{"compound": "GaIn2Al3Te3Se3", "system": "two-dimensional crystal", "method": "LDA", "remark": "doubtful: it includes the strain energy of another functional's geometry", "energy of mixing from In5GaTe3Se3 and Al5GaTe3Se3 as such sheets [meV/atom]": -14.19}
{"compound": "ordered CaSe0.5Te0.5", "space_group": "R-3m, #166", "method": "PET-OMAD-S (machine-learned potential)", "formation energy [eV per atom]": -1.84}
{"compound": "Sn2Pb2Au", "space_group": "Aea2, #41", "method": "PBE", "density of states within about 0.2 eV of the Fermi level [states/eV per atom]": 0.495}
{"compound": "(1 0 0)-oriented Te5Se surface", "space_group": "P2, #3", "system": "film thickness 5.8 Å", "method": "PBE+D3", "surface energy [J/m²]": 0.47}
{"compound": "(1 0 0)-oriented MnNbGe4 surface", "space_group": "C2/m, #12", "system": "film thickness 16.8 Å", "method": "PBE", "surface energy [J/m²]": 0.84}
{"compound": "WMoO4Br4", "space_group": "Pm", "system": "sheet, 2 layers", "method": "rev-vdW-DF2", "ionization energy [eV]": 6.95}
{"compound": "ordered Mg0.5Cd0.25Zn0.25S", "space_group": "R-3m, #166", "system": "Cl substituting for S (next to 3 Cd and 3 Mg), 25% Cl doping", "method": "LDA", "theoretical gap between filled and empty levels [eV]": 0.000}
{"compound": "GeCSi10", "space_group": "Cm, #8", "method": "PBE", "bulk modulus [GPa]": 95}
{"compound": "GeBiSb3Te7", "space_group": "P3m1, #156", "system": "neutral Te vacancy (site 6 of 7), 36-atom host supercell, chemical potentials taken from the elemental phases", "method": "rev-vdW-DF2", "remark": "doubtful", "formation energy [eV]": 1.90}
{"compound": "orthorhombic PtSi", "space_group": "Pnma", "system": "Ge substituting for Si, 25% Ge", "method": "r2SCAN", "density of states within about 0.4 eV of the Fermi level [states/eV per atom]": 0.226}
{"compound": "Al2Co", "space_group": "I4/mmm, #139", "method": "PBE", "lowest optical phonon at the zone centre (negative if imaginary) [cm⁻¹]": 225.1}
{"compound": "MoSi2C3", "space_group": "P3m1, #156", "method": "SevenNet-0 (machine-learned potential)", "bulk modulus [GPa]": 201}